{"compound": "Na2ThSnTe4", "space_group": "#10", "method": "r2SCAN+rVV10", "Th 6d electron count per atom (filled states)": 2.4, "Th 5f electron count per atom (filled states)": 0.6, "thorium 5f band centre (filled states only, valence band top at zero) [eV]": -1.56, "Sn 5s electron count per atom (filled states)": 1.9, "tin 5s band centre (filled states only, valence band top at zero) [eV]": -5.52, "Sn 5p electron count per atom (filled states)": 1.8}
{"compound": "SrAgAu2Al", "space_group": "#119", "method": "DFT (r2SCAN)", "unscreened Drude ħω_p [eV]": 5.62, "minimum unscreened ħω_p over polarizations [eV]": 4.77, "−ε1/ε2 at 633 nm": 1.3, "solar absorptivity of the opaque material [%]": 28, "light transmittance τv of a 10 nm layer [%]": 34, "energy width ΔE of the hyperbolic window [eV]": 0.00}
{"compound": "Ca2MgAg4Al3", "space_group": "#115", "method": "DFT (r2SCAN)", "worst-axis resistivity scaling figure of merit ρ0 × λ [×10⁻¹⁶ Ω m²]": 16.6}
{"compound": "Cs2CaMnBr6", "space_group": "#164", "method": "r2SCAN+U+rVV10", "Cs 5p electron count per atom (filled states)": 6.0, "cesium 5p band centre (filled states only, valence band top at zero) [eV]": -7.10, "Mn 3d electron count per atom (filled states)": 5.2, "manganese 3d band centre (filled states only, valence band top at zero) [eV]": -3.18, "Br 4p electron count per atom (filled states)": 5.7, "bromine 4p band centre (filled states only, valence band top at zero) [eV]": -1.70}
{"compound": "C13H13ClN2O2", "space_group": "#4", "method": "r2SCAN+rVV10", "atomic volume [Å3/atom]": 9.4}
{"compound": "ZrNbB2", "space_group": "#38", "method": "DFT (r2SCAN)", "ε1 at 633 nm": 5.8, "imaginary part of the dielectric function at 633 nm": 19}
{"compound": "RbPb2NpCl8", "space_group": "#10", "method": "r2SCAN+U", "Np-site μ_spin magnitude (incl. SOC) [Bohr magnetons]": 3.57, "net μ_spin (SOC) [μB per formula unit]": 3.88}
{"compound": "Pd2GaAl2", "space_group": "P-3m1", "method": "DFT (r2SCAN)", "imaginary part of the interband dielectric function at 3 eV": 9.7, "imaginary part of the interband dielectric function at 5 eV": 6.3}
{"compound": "YIrCu4", "space_group": "#216", "method": "DFT (r2SCAN)", "imaginary part of the interband dielectric function at 3 eV": 8.3, "imaginary part of the interband dielectric function at 5 eV": 7.7}
{"compound": "CuZn2F6", "space_group": "#14", "method": "hybrid DFT (HSE06)", "magnitude of the largest Cu magnetic moment within atomic spheres [Bohr magnetons]": 0.83}
{"compound": "CaRuIrSi2", "space_group": "#119", "method": "DFT (r2SCAN)", "unscreened Drude ħω_p [eV]": 3.95, "minimum unscreened ħω_p over polarizations [eV]": 3.70, "lowest plasmon energy ħω_pl [eV]": 14.96, "solar absorptivity of the opaque material [%]": 51, "light transmittance τv of a 10 nm layer [%]": 29, "energy width ΔE of the hyperbolic window [eV]": 0.00}
{"compound": "MnSc3Hf3N8", "space_group": "R-3m", "method": "DFT (r2SCAN)", "largest spin magnetic moment in an atom-centered sphere [Bohr magnetons]": 2.65}